crystal & case & functional & remark & lower limit of log10 of the uptake-rate ratio Ru(0001)/SiOCH at 250 °C & lower limit of log10 of the uptake-rate ratio Ru(0001)/SiOCH at 350 °C & upper limit of the log10 uptake-rate ratio Ru(0001)/SiOCH at 250 °C & upper limit of the log10 uptake-rate ratio Ru(0001)/SiOCH at 350 °C \\
\hline
adsorbate-free Ru(0001) against model SiOCH (methylated a-SiO$_{2}$, 2.8 Si-bound CH$_{3}$ and 1.4 OH per square nanometre) & initial uptake of tricarbonyl(trimethylenemethane)ruthenium after the inhibitor thiophene (100 Pa; a full layer wherever it stays), precursor partial pressure 10 Pa & transition-state theory on rev-vdW-DF2//r2SCAN+rVV10 (no better than guessing on published processes) & this method missed its lab check on sticking probabilities; first steps on ideal surfaces, not a film's selectivity; one patch of a glass that a learned potential made; the limits are for a further step that takes 1 s or no time; the slab may have a lower form; this approach missed its lab check on selectivity; uptake on Ru(0001) may be too high; uptake on SiOCH may be too low & 4.3 & 1.9 & 6.6 & 7.7 \\